Calculated properties

compound & space group & system & expt. & method & result \\
\hline
silver niobate & #148 & - & AgNbO3 (phase not stated): band gap = 2.8 eV (approximate) & G0W0 with spin-orbit coupling & calculated band gap 3.88 eV \\
Cr$_2$GaGe & #63 & - & - & DFT (r2SCAN) & formation energy 0.04 eV/atom \\
LuScVFe$_3$ & #160 & (0001) face & - & DFT (r2SCAN) & surface energy 2.10 J/m2 \\
SrScO & #10 & - & - & DFT (r2SCAN) & formation energy -2.08 eV/atom \\
manganese(II) bromide & #164 & - & MnBr2 (CdI2 type, P-3m1): ordered moment = 5 μB (for Mn) & r²SCAN+U+rVV10 & largest atomic moment 4.56 μB; magnetisation 0.57 T; lead of parallel spins over the best other order -10 meV per magnetic atom \\
CuIn5S8 & F-43m & - & - & derived from the RPA on formation and cohesion (on r²SCAN's orbitals) & formation energy per S atom by the RPA -1.28 eV \\
RhMo2Te4 & P-1 & - & - & r²SCAN+rVV10 & formation energy -0.23 eV/atom \\
Cs$_2$SiAs$_2$ & #72 & (0 1 0) face & - & DFT (r2SCAN) & surface energy 0.13 J/m2 \\